Simulation summary

CH₂CHC on Co(0001) by rev-vdW-DF2 (remark: this method missed its lab check) → formation energy (against CH4(g) and H2(g)) 2.95 eV
hydroxylated monoclinic HfO2(-111), with 2.3 terminal OH and 2.3 bridging OH per nm², C atom (bonded to O and 2 C, and to O of the surface) of intact adsorbed acetone, coverage 0.76 per nm² by HSE06 ΔSCF on r²SCAN+rVV10 geometries (remark: its lab check passed, but had no case like this; a bond of the surface opens) → core-level C 1s binding energy (from the vacuum level of the adsorbate-free surface, calibrated to one measured line) 293.35 eV
Si(OSiH₃)₂(CH₃)–OSiH₃ + HF₂⁻(aq) (Si–O cleavage, low-k SiCOH cluster model), 3 added explicit waters, c(etchant) = 1 mol/L, along the associative path by LC-ωPBE-D3(BJ)/SMD//B3LYP-D4 (remark: this method missed its lab check) → Gibbs energy of the reactant complex relative to the separated reactants (25 °C) 33.7 kJ/mol, Gibbs energy of the first transition state relative to the separated reactants (Si-F forms, 25 °C) 71.8 kJ/mol, Gibbs energy of the intermediate relative to the separated reactants (adduct, 25 °C) 61.1 kJ/mol, Gibbs energy of the second transition state relative to the separated reactants (Si-O breaks and H transfer, 25 °C) 69.1 kJ/mol, Gibbs energy of the product complex relative to the separated reactants (25 °C) 38.7 kJ/mol
In-Ga-Zn oxide (amorphous, 5:1:3 metal atomic ratio), O atom (bonded to 2 In and 2 Zn at 1.99 to 2.23 Å) (the lower in coupling of 2 such), defect-free, melt-quenched sample 4 by LAK on r²SCAN geometries (remark: such values missed their lab check; a learned potential made the glass; the sign means little, as η is near 1) → quadrupole coupling C_Q of ¹⁷O -2.49 MHz
single N atom on a pristine freestanding 1H-MoS₂ monolayer, at a site where it displaces an atom of the sheet by r²SCAN+rVV10 (remark: bonds of the sheet break open) → distance from the sheet's mid-plane 1.16 Å, lateral distance from the defect's centre 1.79 Å, shortest distance from the guest N to the sheet's S 1.64 Å, shortest distance from the guest N to the sheet's Mo 2.14 Å
In-Ga-Zn oxide (amorphous, 2:1:2 metal atomic ratio), Ga atom (bonded to 4 O; 2.83 Å from the defect) at an O vacancy (charge +2; the missing O was bonded to 2 Ga and 1 Zn; nearest metals Zn at 2.1 Å, Ga at 2.3 Å, Ga at 2.8 Å, Zn at 3.1 Å and In at 3.1 Å) by DFT-r2SCAN (remark: not checked against measurements; a learned potential made the glass; without the cell's charged background, about 0.2 eV higher per unit of positive charge; with the core hole its sign may differ) → initial-state Ga 1s binding-energy shift (relative to its element's mean in the defect-free film) 0.43 eV, initial-state Ga 1s binding-energy shift (relative to the same atom without the defect) 0.24 eV
aqueous [Co(NH₃)₂(H₂O)₄]³⁺ ion, octahedral, S = 0 by B3LYP-D4/C-PCM with no outer waters → highest harmonic wavenumber 3776 cm-1
amorphous InGaZnO₄ quenched at 3 K/ps, O atom (bonded to 3 In and 1 Zn at 1.99 to 2.36 Å), defect-free, melt-quenched sample 3 by LAK on r²SCAN geometries (remark: such values missed their lab check; a learned potential made the glass) → quadrupole coupling C_Q of ¹⁷O 3.01 MHz
tantalum phosphide [I4₁md], free-standing (001) slab, 2.28 nm thick,, 16-atomic-layer slab, asymmetrically terminated, topmost layer Ta by DFT-r2SCAN (remark: magnetic here, unlike the bulk, perhaps spuriously; functionals differ widely on its moments) → largest atomic magnetic moment 0.64 μB, lowest atomic magnetic moment (negative if opposed to the largest) -0.03 μB, net sum of the atomic magnetic moments (per 16-atom cell) 0.65 μB
TiF₄* + SiI₃* → TiF₃* + SiFI₃* on C54-TiSi₂(111) (Si termination) by optB88-vdW//rev-vdW-DF2 (remark: this method puts whole depositions too far uphill) → reaction energy (each species adsorbed separately) 0.50 eV
CH3CH2CH2C adsorbed on Si-terminated ZrSi2(021) (axes c < a < b) by rev-vdW-DF2 (remark: this method missed its lab check) → formation energy (against CH4(g) and H2(g)) 2.54 eV
(201)-oriented cobalt monosilicide surface [P2₁3], outer planes as cut: Co/Si/Si/Si at depths of 0.0/0.2/0.4/0.8 Å by RPBE//rev-vdW-DF2 (remark: not checked against measurements) → surface energy (at mid-range chemical potentials) 2.1 J/m²